[BEEF-vdW] C17H15NO4 [P1], at 1.5 GPa (remark: doubtful: the cell isn't fully relaxed): calculated energy gap = 2.30 eV
[SCAN+rVV10] C2H9N4O4P [Cc]: calculated energy gap = 5.56 eV
[HSE06+D3(BJ)] HfTe6TiV [P3m1], +1.6% biaxial strain in the (0001) plane: calculated energy gap = 0.00 eV
[DFT-PBEsol] BeHgSe4Sn2 [P2/m]: calculated energy gap = 0.00 eV
[DFT (LDA)] C9H8BrNS [P-1]: calculated energy gap = 1.85 eV
[DFT-HSE06] AgAu4La [F-43m]: calculated energy gap = 0.00 eV
[r2SCAN+rVV10] 1T-NbS2 [P-3m1], -1.5% uniaxial strain along [0001], other dimensions held: calculated energy gap = 0.00 eV; vs experimental value: unstrained NbS2 (phase not stated): band gap 0 eV (a metal, no gap)
[vdW-DF-C09] Al4Hf2Y [I4/mmm], -1.6% biaxial strain in the (001) plane: calculated energy gap = 0.00 eV
[DD-RSH-CAM] AlFS [P21/m]: calculated energy gap = 6.76 eV
[DFT (LDA)] C14H4Te12 [P-1]: calculated energy gap = 0.21 eV
[DFT-HSE06] La2Zn2Cu [C2/m]: calculated energy gap = 0.00 eV
[DFT-HSE06] AsLa2Te [Cmme]: calculated energy gap = 0.00 eV
[DFT-r2SCAN] Ca3O9Sc2Zr [P-3m1]: calculated energy gap = 0.00 eV
[HSEsol] WZn6 [Fm-3m]: calculated energy gap = 0.00 eV
[DFT-r2SCAN] Au4Ge3SiY4 [Cm], +1.2% biaxial strain in the (010) plane: calculated energy gap = 0.00 eV
[vdW-DF-cx] In2Ge [Fm-3m]: calculated energy gap = 0.00 eV
[WC] CdCr2GeO6 [R3], on the lattice of CdCr2SnO6: calculated energy gap = 1.06 eV
[DFT-HSE06] FTeY [P63/mmc]: calculated energy gap = 1.17 eV
[MS-PBEl] C5Mo3TiW [Amm2]: calculated energy gap = 0.00 eV
[DFT-HSE06] InPd2Pt6 [Imm2], +0.75% biaxial strain in the (100) plane: calculated energy gap = 0.00 eV
[OFR2] epsilon-Ag3Sn [Pmmn], +1.5% shear strain between [010] and [001]: calculated energy gap = 0.00 eV; vs experimental value: unstrained Ag3Sn (Pmmn): band gap 0 eV (a metal, no gap)
[DFT-PBEsol] Cr4N3Si [P63/mmc], on the lattice of Cr4AlN3: calculated energy gap = 0.00 eV
[r2SCAN+rVV10] CuAl8 [I4/mmm], -1% biaxial strain in the (001) plane: calculated energy gap = 0.00 eV
[r2SCAN+SOC] Al3Ru2 [I4/mmm], at 7.5 GPa: calculated energy gap = 0.00 eV